Computed values

Compound, Space group, Method, Elastic stiffness coefficient c44 [GPa], Hill-averaged Poisson ratio, Polycrystalline P-wave velocity [km/s], Transverse elastic wave velocity in the polycrystal [km/s], Debye temperature (elastic) [K]
Nd2MnO4, I4/mmm, SevenNet-0 (machine-learned potential), 26.25, 0.326, 5.268, 2.675, 366.4
TiAgAl, P63/mmc, PET-OMat-S (machine-learned potential), 44.26, 0.282, 5.446, 3.001, 389.1